DFT results

Crystal	System	Functional	Remark	Total electron impact ionisation cross-section at 10 eV [Å²]	Total electron impact ionisation cross-section at 12 eV [Å²]	Total electron impact ionisation cross-section at 15 eV [Å²]	Total electron impact ionisation cross-section at 20 eV [Å²]	Total electron impact ionisation cross-section at 30 eV [Å²]	Total electron impact ionisation cross-section at 50 eV [Å²]
gaseous SnBr2I	name: dibromoiodotin	binary-encounter-Bethe (BEB) theory on Hartree-Fock orbitals with an ωB97M-V threshold	not checked against measurements	0.162	0.992	4.05	8.50	13.4	16.4
gaseous AlMe2(iBu)	name: isobutyldimethylaluminium	binary-encounter-Bethe (BEB) theory on Hartree-Fock orbitals with an ωB97M-V threshold	not checked against measurements	0.148	0.672	2.39	7.11	13.7	19.0
gaseous SiHBr2	name: dibromosilyl radical	binary-encounter-Bethe (BEB) theory on Hartree-Fock orbitals with an ωB97M-V threshold	not checked against measurements	0.194	0.560	2.31	5.30	8.86	11.2
gaseous ZrCl2Br	name: bromodichlorozirconium	binary-encounter-Bethe (BEB) theory on Hartree-Fock orbitals with an ωB97M-V threshold	not checked against measurements; Hartree-Fock's electronic state may differ from DFT's	0.223	0.449	2.22	5.93	10.3	13.4
gaseous AlBr	name: aluminium monobromide	binary-encounter-Bethe (BEB) theory on Hartree-Fock orbitals with an ωB97M-V threshold	not checked against measurements	0.240	0.977	2.55	4.69	6.81	7.83
gaseous GeH2Me	name: dihydrido(methyl)germanium	binary-encounter-Bethe (BEB) theory on Hartree-Fock orbitals with an ωB97M-V threshold	not checked against measurements	0.339	0.671	1.64	3.45	5.85	7.41
gaseous BMe2I	name: iododimethylborane	binary-encounter-Bethe (BEB) theory on Hartree-Fock orbitals with an ωB97M-V threshold	not checked against measurements	0.172	1.08	2.69	5.78	9.77	12.6
gaseous C6H5Cl	name: chlorobenzene	binary-encounter-Bethe (BEB) theory on Hartree-Fock orbitals with an ωB97M-V threshold	not checked against measurements	0.213	0.890	2.31	5.40	10.1	14.2
gaseous SnBr3	name: tin tribromide	binary-encounter-Bethe (BEB) theory on Hartree-Fock orbitals with an ωB97M-V threshold	not checked against measurements	0.107	0.514	3.12	7.23	11.9	15.0
gaseous RuH4	name: ruthenium tetrahydride	binary-encounter-Bethe (BEB) theory on Hartree-Fock orbitals with an ωB97M-V threshold	not checked against measurements; Hartree-Fock's electronic state may differ from DFT's	0.276	0.770	2.14	4.24	6.70	8.34
gaseous FeCl(CO)4	name: tetracarbonylchloroiron	binary-encounter-Bethe (BEB) theory on Hartree-Fock orbitals with an ωB97M-V threshold	not checked against measurements; Hartree-Fock's electronic state may differ from DFT's	0.127	0.397	1.42	3.44	8.12	13.0
gaseous SiMe3(OEt)	name: ethoxytrimethylsilane	binary-encounter-Bethe (BEB) theory on Hartree-Fock orbitals with an ωB97M-V threshold	not checked against measurements	0.0372	0.336	1.50	5.61	11.8	17.1
gaseous Pt(O2CH)2	name: bis(formato)platinum	binary-encounter-Bethe (BEB) theory on Hartree-Fock orbitals with an ωB97M-V threshold	not checked against measurements; Hartree-Fock's electronic state may differ from DFT's	0.0392	0.271	1.15	3.46	7.74	12.0
gaseous YMe2(OH)	name: hydroxodimethylyttrium	binary-encounter-Bethe (BEB) theory on Hartree-Fock orbitals with an ωB97M-V threshold	not checked against measurements; Hartree-Fock's electronic state may differ from DFT's	0.361	1.08	2.61	5.59	9.38	12.4
gaseous Mo(NH2)3	name: triamidomolybdenum	binary-encounter-Bethe (BEB) theory on Hartree-Fock orbitals with an ωB97M-V threshold	not checked against measurements; Hartree-Fock's electronic state may differ from DFT's	0.216	1.01	2.49	5.26	9.05	12.2
gaseous NiCl2(NMe3)	name: dichloro(trimethylamine)nickel	binary-encounter-Bethe (BEB) theory on Hartree-Fock orbitals with an ωB97M-V threshold	not checked against measurements; its ionization threshold is unsure; Hartree-Fock's electronic state may differ from DFT's	0.0225	0.417	2.27	6.14	12.0	17.2
gaseous CrS3	name: chromium trisulfide	binary-encounter-Bethe (BEB) theory on Hartree-Fock orbitals with an ωB97M-V threshold	not checked against measurements; its ionization threshold is unsure; Hartree-Fock's electronic state may differ from DFT's; spin-contaminated	0.0996	0.612	2.38	5.48	9.31	12.2
gaseous AsEt3	name: triethylarsine	binary-encounter-Bethe (BEB) theory on Hartree-Fock orbitals with an ωB97M-V threshold	not checked against measurements	0.487	1.27	3.12	7.70	14.4	19.7
gaseous BHI	name: hydridoiodoboron	binary-encounter-Bethe (BEB) theory on Hartree-Fock orbitals with an ωB97M-V threshold	not checked against measurements	0.262	0.890	2.28	4.23	6.46	7.71
gaseous Et2O	name: diethyl ether	binary-encounter-Bethe (BEB) theory on Hartree-Fock orbitals with an ωB97M-V threshold	not checked against measurements	0.0349	0.254	1.01	3.50	7.60	11.3
gaseous ScCl2(NEtMe)	name: dichloro(ethylmethylamido)scandium	binary-encounter-Bethe (BEB) theory on Hartree-Fock orbitals with an ωB97M-V threshold	not checked against measurements; Hartree-Fock's electronic state may differ from DFT's	0.191	0.504	2.48	6.97	13.2	18.3
gaseous V(vinyl)Cl3	name: trichloro(vinyl)vanadium	binary-encounter-Bethe (BEB) theory on Hartree-Fock orbitals with an ωB97M-V threshold	not checked against measurements; its ionization threshold is unsure; Hartree-Fock's electronic state may differ from DFT's	0.0839	0.272	1.83	5.64	10.9	15.3
gaseous FeBr(CO)	name: bromo(carbonyl)iron	binary-encounter-Bethe (BEB) theory on Hartree-Fock orbitals with an ωB97M-V threshold	not checked against measurements; Hartree-Fock's electronic state may differ from DFT's	0.0925	0.456	1.69	3.69	6.55	8.87
gaseous ReOF	name: fluorooxorhenium	binary-encounter-Bethe (BEB) theory on Hartree-Fock orbitals with an ωB97M-V threshold	not checked against measurements; Hartree-Fock's electronic state may differ from DFT's	0.0401	0.308	0.880	2.15	4.24	6.09